Simulation summary

Task: estimate the r2SCAN+rVV10 result for monoclinic Pb$_2$Se$_9$SnSr$_6$ (#8).
Answer: net magnetization 0.00 μB per atom

Q: What does r2SCAN+rVV10 give for hexagonal Ac$_2$INi$_2$ (#187)?
A: The net magnetization is 0.00 μB per atom.

Task: estimate the r2SCAN+rVV10 result for Cs3BeIBr4 (I4/mcm).
Answer: net magnetization 0.00 μB per atom

Q: What does HSE give for tetragonal Li$_2$S$_4$SiZn (#82)?
A: The net magnetization is 0.00 μB per atom.

Q: What does r2SCAN+rVV10 give for tetragonal InNi$_2$Ti$_2$ (#127)?
A: The net magnetization is 0.00 μB per atom.

Task: estimate the r²SCAN result for Li4Mg2AlSi (R-3m).
Answer: net magnetization 0.00 μB per atom

Q: What does r2SCAN+rVV10 give for CsRbBr4Cl2 (Pmn21)?
A: The net magnetization is 0.00 μB per atom.

Task: estimate the r²SCAN result for rhombohedral CaMgP$_2$ (#166) (remark: the magnetic order is undecided).
Answer: net magnetization 0.00 μB per atom

Task: estimate the r²SCAN result for cubic CuH$_3$La (#221).
Answer: net magnetization 0.13 μB per atom

Q: What does PBE0 give for monoclinic Br$_2$ClK (#10)?
A: The net magnetization is 0.00 μB per atom.

Task: estimate the r2SCAN+rVV10 result for orthorhombic La$_3$Sb$_2$Te (#71).
Answer: net magnetization 0.00 μB per atom

Task: estimate the r²SCAN result for triclinic KTe$_3$Tl (#1).
Answer: net magnetization 0.00 μB per atom

Task: estimate the r²SCAN result for tetragonal BiSbTh$_2$ (#123).
Answer: net magnetization 0.00 μB per atom

Q: What does r²SCAN give for Sr2RhTl7 (P4mm)?
A: The net magnetization is 0.00 μB per atom.

Task: estimate the GGA-PBEsol result for orthorhombic Ni$_4$P$_3$Ti$_2$ (#38).
Answer: net magnetization 0.00 μB per atom

Q: What does GGA-PBE give for cubic CeInPdZn (#216)?
A: The net magnetization is 0.00 μB per atom.

Q: What does r²SCAN give for LiCaCuSi2 (I-4m2)?
A: The net magnetization is 0.00 μB per atom.

Task: estimate the r²SCAN result for orthorhombic Cu$_2$RbS$_4$Ta (#57).
Answer: net magnetization 0.00 μB per atom

Q: What does r²SCAN give for rhombohedral BiK$_3$O$_6$Pb$_3$ (#146)?
A: The net magnetization is 0.00 μB per atom.

Task: estimate the r²SCAN result for Mg(CN)2 (P-43m).
Answer: net magnetization 0.00 μB per atom

Task: estimate the r²SCAN result for orthorhombic B$_2$NiV (#62).
Answer: net magnetization 0.00 μB per atom

Task: estimate the r²SCAN result for NaNbMoO6 (Pc).
Answer: net magnetization 0.00 μB per atom

Task: estimate the r2SCAN+rVV10 result for orthorhombic Cs$_2$Se$_4$TiZn (#21).
Answer: net magnetization 0.00 μB per atom

Task: estimate the r2SCAN+D4 result for rhombohedral Ge$_2$I$_2$Te (#166).
Answer: net magnetization 0.00 μB per atom

Task: estimate the HSE result for cubic F$_3$FrMg (#221).
Answer: net magnetization 0.00 μB per atom

Q: What does r²SCAN give for tetragonal Cu$_2$Ge$_2$Th (#139)?
A: The net magnetization is 0.00 μB per atom.

Task: estimate the HSE result for trigonal La$_2$O$_2$RbSb (#164).
Answer: net magnetization 0.00 μB per atom

Q: What does r²SCAN give for orthorhombic LaMo$_2$Si$_2$Tc$_2$ (#65)?
A: The net magnetization is 0.00 μB per atom.

Q: What does GGA-PBE give for hexagonal BeScSi (#187)?
A: The net magnetization is 0.00 μB per atom.

Q: What does r²SCAN give for NiAs-type NiPb?
A: The net magnetization is 0.00 μB per atom.

Q: What does r²SCAN give for trigonal CdSiY$_2$Zn$_2$ (#156)?
A: The net magnetization is 0.00 μB per atom.

Q: What does r²SCAN give for tetragonal Ge$_2$Li$_3$MgPd$_2$ (#122)?
A: The net magnetization is 0.00 μB per atom.